DFT results

PdRaO2 (Cmcm, No. 63), Vac_Pd^{0}, 32-atom supercell, referenced to the pure elements; optPBE-vdW; ΔE_f: 0.84 eV
Al6Ru5 (C2/m, No. 12), Vac_Ru^{0} (site 3 of 3), 33-atom supercell, Al-rich conditions; HSE06 (remark: doubtful: it includes the strain energy of another functional's geometry); ΔE_f: 0.19 eV
Al2WV3C2 (P3m1, No. 156), W_Al^{0} (next to 6 Al and 6 V), 32-atom supercell, referenced to the pure elements; N12 (remark: doubtful: it includes the strain energy of another functional's geometry); ΔE_f: 1.51 eV
PdPt8Ca2Sr (C2/m, No. 12), Pd_Pt^{0} (7-fold site), 36-atom supercell, referenced to the pure elements; PET-MAD-S 1.6 (machine-learned potential); ΔE_f: 0.33 eV
NbZr2CN2 (I4/mmm, No. 139), Vac_Zr^{0}, 30-atom supercell, referenced to the pure elements; r2SCAN+SOC (remark: doubtful: it includes the strain energy of another functional's geometry); ΔE_f: 3.26 eV
CsLaTe2 (P63/mmc), neutral Te vacancy, 32-atom cell, from the pure elements; r2SCAN+D4; ΔE_f: 4.50 eV
V5B2P (I4/mcm), neutral P-on-V antisite (14-fold site), 32-atom cell, from the pure elements; HSE06 (remark: doubtful: it includes the strain energy of another functional's geometry); ΔE_f: 3.52 eV
CuPd5As (P4/mmm, No. 123), Pd_Cu^{0}, 28-atom supercell, referenced to the pure elements; r²SCAN; ΔE_f: 0.16 eV
RbHS (Cmcm), neutral S interstitial, 24-atom cell, from the pure elements; optB88-vdW (remark: doubtful: it includes the strain energy of another functional's geometry); ΔE_f: 0.19 eV
GaPt6Nb (P4/mmm, No. 123), Pt_Ga^{0}, 32-atom supercell, referenced to the pure elements; r²SCAN; ΔE_f: 1.66 eV
Nb2Zr3Hf3N8 (C2/m, No. 12), C_i^{0}, 48-atom supercell, referenced to the pure elements; MS1 (remark: doubtful: it includes the strain energy of another functional's geometry); ΔE_f: 6.11 eV
Au2Ba3Ge4 (C2/m, No. 12), He_i^{0}, 27-atom supercell, referenced to the pure elements; PBEsol; ΔE_f: 0.72 eV
Ga5Ti2 (P4/mbm, No. 127), Ga_Ti^{0}, 42-atom supercell, Ga-rich conditions; PBEsol; ΔE_f: 0.01 eV
InCu10La (Pmmm, No. 47), Vac_Cu^{0} (site 2 of 5), 24-atom supercell, referenced to the pure elements; r2SCAN+SOC; ΔE_f: 1.30 eV
RbCuCl3 (I4/mmm), neutral O interstitial, 30-atom cell, from the pure elements; PBEsol; ΔE_f: 0.68 eV
NiMoB2 (Pnma, No. 62), Ni_Mo^{0}, 32-atom supercell, referenced to the pure elements; r²SCAN; ΔE_f: 2.08 eV